{"compound": "C on Si's site with added H near the interface of SiO2 on the polar faces of 4H-SiC", "system": "0.8 Å into the 4H-SiC from interface 1, the Si face, (0001), of 4H-SiC against SiO2", "method": "DFT-HSE06", "remark": "one site in one model; includes a wider rearrangement of the stack; the passivant doesn't stay bonded at the defect; its depth differs with its charge; not checked against measurements", "binding energy (positive if bound) relative to interstitial H 7.0 Å into the 4H-SiC (Fermi level at the VBM of 4H-SiC) [eV]": 1.31}